First-principles data

B1WC predicts that IrSiSe (P21/c) has a computed minimum direct band gap of 1.991 eV. HSE06 gives Mg2CdZnSe4 (No. 115) a computed minimum direct band gap of 2.633 eV and an orientationally averaged effective hole mass (harmonic average) of 0.444 mₑ.